We ran AM05 on tin substituting for germanium (SnGe) in α-GeTe [R3m] (1 in 27) (remark: doubtful: it includes the strain energy of another functional's geometry) and found that its ΔE_sub is -0.26 eV. We ran DFT-r2SCAN on arsenic substituting for silicon (AsSi) (next to 3 Ge, 3 Mo, 2 Si and 2 Ta) in monoclinic Ge4Mo3Si4Ta [Pm] (1 in 8) and found that its ΔE_sub is -0.03 eV. We ran DFT-PBEsol on Bi substituting for Se in Ag3AuSe2 [I4132] (1 in 8) and found that its ΔE_sub is 0.87 eV. When gallium substituting for cobalt (GaCo) (site 2 of 3) in orthorhombic intermetallic Ti6Co5Cu [Immm] (1 in 10) is calculated with MACE-MPA-0 (machine-learned potential), the ΔE_sub is 0.29 eV. We ran MACE-MPA-0 (machine-learned potential) on Sb substituting for Bi in Bi2Al4O9 [Pbam] (1 in 4) and found that its ΔE_sub is -0.13 eV. We ran DFT-PBEsol on copper substituting for mercury (CuHg) (site 3 of 5) in triclinic cadmium mercury telluride CdHg5Te6 [P1] (1 in 10) and found that its ΔE_sub is 0.51 eV. When indium substituting for cadmium (InCd) in orthorhombic barium cadmium selenide Ba2CdSe3 [Pnma] (1 in 8) is calculated with DFT-PBEsol (remark: doubtful), the ΔE_sub is 0.73 eV. When carbon substituting for nitrogen (CN) in monoclinic zirconium nitride Zr6N [C2/m] (1 in 4) is calculated with optPBE-vdW (remark: doubtful: it includes the strain energy of another functional's geometry), the ΔE_sub is 2.20 eV. When a substitutional lithium atom (LiB) (6-fold site) in alpha-rhombohedral B (1 in 48) is calculated with SCAN+rVV10 (remark: doubtful: it includes the strain energy of another functional's geometry), the ΔE_sub is 4.05 eV. When Br substituting for S (site 3 of 5) in Mg4Zn4S5Te3 [P3m1] (1 in 15) is calculated with DFT-PBEsol, the ΔE_sub is 1.03 eV. When manganese substituting for molybdenum (Mn_Mo) (8-fold site) in tetragonal intermetallic V4Mo3Co [P4/mmm] (1 in 12) is calculated with DFT-PBEsol, the ΔE_sub is -0.08 eV. When Sn substituting for Al in CuAlSSe [I212121] (1 in 8) is calculated with r²SCAN+rVV10, the ΔE_sub is 2.76 eV. When Zn substituting for Ga in Sc4Rh2Ga [R-3m] (1 in 4) is calculated with DFT-r2SCAN, the ΔE_sub is 0.62 eV. When Co substituting for Ni in FeNiSe4 [C2/m] (1 in 6) is calculated with rVV10, the ΔE_sub is -0.04 eV. We ran r²SCAN+SOC on boron substituting for carbon (B_C) (next to 3 Hf, 1 Nb and 2 V) in triclinic vanadium hafnium niobium carbide VHf2NbC4 [P-1] (1 in 16) (remark: doubtful: it includes the strain energy of another functional's geometry) and found that its ΔE_sub is 0.56 eV. When cobalt substituting for copper (CoCu) in stannite Cu2GeSe4Zn (1 in 8) is calculated with vdW-DF2 (remark: doubtful: it includes the strain energy of another functional's geometry), the ΔE_sub is 0.23 eV. We ran DFT-PBEsol on silver substituting for palladium (AgPd) (next to 2 Ga, 8 Pd and 2 Zr) in tetragonal intermetallic ZrPd6Ga [P4/mmm] (1 in 24) and found that its ΔE_sub is 0.52 eV. When Si substituting for O (6-fold site) in hexagonal La2O3 [P-3m1] (1 in 18) is calculated with DFT-PBEsol, the ΔE_sub is 8.52 eV. We ran DFT-r2SCAN on iodine substituting for bromine (IBr) (4-fold site) in triclinic Br2ClRb [P-1] (1 in 12) (remark: doubtful: it includes the strain energy of another functional's geometry) and found that its ΔE_sub is -0.15 eV. We ran DFT-PBEsol on S substituting for N (site 4 of 4) in Ga3AlN4 [R3m] (1 in 16) and found that its ΔE_sub is 2.63 eV. We ran PET-OMat-S (machine-learned potential) on Br substituting for N (site 2 of 2) in Mg3N2 [Ia-3] (1 in 16) and found that its ΔE_sub is 3.20 eV. We ran DFT-PBEsol on La substituting for Y in Y2MnIr4Si3 [P-4m2] (1 in 8) (remark: not the ground state) and found that its ΔE_sub is 0.38 eV. When cobalt substituting for copper (CoCu) in tetragonal copper zinc tin sulfide Cu2ZnSnS4 [I-42m] (1 in 8) is calculated with DFT-r2SCAN, the ΔE_sub is 0.64 eV. We ran r²SCAN+rVV10 on Mg substituting for Zn (site 1 of 2) in HgZn2S3 [R3m] (1 in 8) and found that its ΔE_sub is -1.35 eV. When iron substituting for cobalt (FeCo) (3-fold site) in orthorhombic B2Co5Si [Fmmm] (1 in 20) is calculated with DFT-r2SCAN, the ΔE_sub is 0.15 eV. When arsenic substituting for selenium (AsSe) (site 2 of 3) in monoclinic Cd6S2Se3Te [Cm] (1 in 9) is calculated with DFT-HSE06 (remark: doubtful: it includes the strain energy of another functional's geometry), the ΔE_sub is 2.42 eV. We ran r²SCAN+rVV10 on copper substituting for tin (CuSn) in trigonal Pb2Se2SnTe [P3m1] (1 in 4) (remark: doubtful) and found that its ΔE_sub is 1.13 eV. We ran r²SCAN+rVV10 on lithium substituting for copper (LiCu) in cubic intermetallic PtCu3 [Pm-3m] (1 in 24) and found that its ΔE_sub is -0.44 eV. When Si substituting for Sb in Cs2TlSb [Imm2] (1 in 9) is calculated with PET-OMat-S (machine-learned potential), the ΔE_sub is 1.90 eV. When selenium substituting for sulfur (SeS) (3-fold site) in rhombohedral bismuth sulfide Bi3S4 [R-3m] (1 in 16) is calculated with rVV10, the ΔE_sub is 0.14 eV. We ran DFT-r2SCAN on copper substituting for magnesium (CuMg) (site 2 of 2) in tetragonal ordered Mg0.625Zn0.375O [I4/mmm] (1 in 10) and found that its ΔE_sub is 4.83 eV. When cadmium substituting for zinc (CdZn) in orthorhombic intermetallic Pd8AuZn2 [Immm] (1 in 6) is calculated with DFT-HSE06, the ΔE_sub is 0.60 eV.